Calculated properties

| crystal | symmetry | system | theory | remark | result | experiment |
|---|---|---|---|---|---|---|
| interstitial H at the Σ5 (210)[001] symmetric tilt grain boundary in fluorite NiSi2 | - | most stable interstitial site, one solute atom per 1.30 nm² | r²SCAN | not checked against measurements | segregation energy from an interstitial site in bulk NiSi2 (negative if bound) -1.38 eV | - |
| Si3N4(0001) (β phase, NH2: 6.0 nm⁻², NH: 6.0 nm⁻²) | - | N atom (in H7HfIN3Si; bonded to 2 H and Hf; accepting an H bond from N; one of 2 alike) of the adsorbed product of the step Hf-N-H* + SiH2I2 → Hf-N-SiH2I* + HI (earlier: HfCl4 binds at N-H and loses Cl as HCl, then NH3 replaces the grafted group's Cl with NH2, releasing HCl (three times)), adsorbed at an areal density of 0.67/nm² | HSE06 ΔSCF on r²SCAN+rVV10 geometries | its lab check passed, but had no case like this; the product may have lower forms | core-level N 1s binding energy (from the vacuum level of the adsorbate-free surface, calibrated to one measured line) 400.77 eV; core-level N 1s binding-energy shift (relative to the substrate's own line) 0.34 eV | - |
| Mo(CH3C(CH2)(CH3)N)((CH3)3CN)(N(CH3)2)2 adsorbed on Mo(111) | - | - | rev-vdW-DF2 | - | shortest bond from adsorbate Mo to surface Mo 2.69 Å; shortest bond from adsorbate C to surface Mo 2.17 Å; shortest bond from adsorbate N to surface Mo 2.10 Å; shortest bond from adsorbate H to surface Mo 2.14 Å; longest C-C bond length within the adsorbate 1.56 Å; longest Mo-N bond length within the adsorbate 2.43 Å | - |
| monoclinic ZrO2 | P21/c | C on O's site next to interstitial H, charge -1, at a 4-fold site of O, C1 symmetry, atom: the defect's C, with 1 H, 4 Zr and 2 O as neighbours | r²SCAN | the structure may be metastable in r2SCAN | single-atom (Einstein) wavenumber (stiffest axis, with all other atoms held) 996 cm-1; single-atom (Einstein) wavenumber (middle axis, with all other atoms held) 680 cm-1; single-atom (Einstein) wavenumber (softest axis, with all other atoms held) 565 cm-1 | - |
| O vacancy near the o-Hf0.5Zr0.5O2(100)/a-SiO2 interface | - | 5.0 Å into the amorphous SiO2 from interface 1, total charge 0, reaction: Si-Si + H2O → Si-OH + H-Si | RPBE | one path at one site in one model; may include a change elsewhere in the stack; the products have a lower arrangement; not checked against measurements | reverse barrier 2.30 eV | - |
| near-interface dangling-bond defect on a C atom bonded to three Si atoms, in SiO2 on the polar (0001)/(000-1) surfaces of 4H-SiC | - | 0.8 Å into the 4H-SiC from interface 2, the C face, (000-1), of 4H-SiC against SiO2, total charge 0, reaction: C• + HF → C-F + H | RPBE + transition-state theory with a kT/h prefactor | one path at one site in one model; not checked against measurements | log10 of the zero-point-corrected forward rate per second (at 125 °C) -16.6; log10 of the zero-point-corrected forward rate per second (at 400 °C) -4.3; log10 of the zero-point-corrected reverse rate per second (at 125 °C) 3.2; log10 of the zero-point-corrected reverse rate per second (at 400 °C) 7.4 | - |
| gas-phase reaction TiCp(NH2)3 → TiCp(NH2)2 + NH2 | - | - | PBE0-D3(BJ) | not checked against measurements | bond dissociation enthalpy at 298 K 300.2 kJ/mol; reaction entropy at 298 K and 1 bar 182 J/(mol K) | - |
| the gas-phase dissociation IrI(CO)3 → IrI(CO)2 + CO | - | - | PBE0-D3(BJ)//ωB97X-D3(BJ) | not checked against measurements | bond dissociation energy at 0 K 1.71 eV | - |
| the gas-phase dissociative ionization e⁻ + Cu(PMe3) → Cu + PMe3⁺ + 2 e⁻ | - | - | r²SCAN-D4//ωB97X-D3(BJ) | not checked against measurements | thermochemical threshold energy at 0 K 8.69 eV | - |
| Br atom elimination from GeFBr3 upon gas-phase electron capture to leave the GeFBr2⁻ anion | - | - | r²SCAN-D4//ωB97X-D3(BJ) | not checked against measurements | thermochemical threshold energy at 0 K -0.59 eV | - |
| Pd2In3 | P-3m1 | - | r²SCAN | - | lattice constant a 4.5623 Å; lattice constant c 5.5406 Å | a = 4.535, c = 5.512 Å (D5_13) |
| interstitial H in amorphous Ga-Zn oxide (Ga:Zn = 1:2) | - | charge +1, as a hydroxyl whose O is bonded to Ga at 1.85 Å, Zn at 2.00 Å, Zn at 2.32 Å, with the next O 1.6 Å from H | r²SCAN | a learned potential made the glass; this method's wavenumbers just missed their lab check | harmonic O-H stretch wavenumber 2992 cm-1; O-H bond length 1.002 Å; Bader charge of H 0.64 e | - |
| N on O's site in amorphous Ga2O3 | - | at an O site originally bonded to Ga at 1.84 Å, Ga at 1.84 Å, Ga at 1.91 Å, Fermi level at the conduction band minimum, against ½N2 and ½O2 | HSE06 (relaxed in HSE06) | a learned potential made the glass; not checked against measurements, and a related check on crystals missed; one site in one model; may include the glass's own relaxation | formation energy (charge +1) 6.66 eV; formation energy (charge 0) 4.25 eV; formation energy (charge -1) 2.66 eV | - |
| H/Si(001)-(2×1) (fully covered apart from the reacting sites) | - | band of the antisymmetric deformation of SiH3 bonded to Si (2 modes per cell) at the reacting site after the step Si2H6(g) → Si2H5* + H* (at the two atoms of one dimer (bare Si and bare Ge)), cell area 2.4 nm² | r²SCAN+rVV10 | the product may have lower forms | harmonic wavenumber of the band's lowest mode 934 cm-1; harmonic wavenumber of the band's highest mode 941 cm-1; harmonic wavenumber (as seen by a field normal to the surface) 940 cm-1; harmonic wavenumber (as seen by a field parallel to the surface) 934 cm-1 | - |
| interstitially incorporated Co in amorphous HfO2 | - | charge state +3, ground-state site in each structural model, averaged over models | r²SCAN | this method missed its lab check; a learned potential made the glass | distance from Co to its nearest atom 1.82 Å | - |
| clean ZrN(100) | - | surface N atom (bonded to 5 Zr; level with the surface's top heavy atom; one of 13 alike) | PBEsol ΔSCF on r²SCAN+rVV10 geometries | its lab check passed, but had no case like this | core-level N 1s binding energy (from the Fermi level, calibrated to one measured line) 397.11 eV; core-level N 1s binding-energy shift (relative to the substrate's own line) -0.38 eV | - |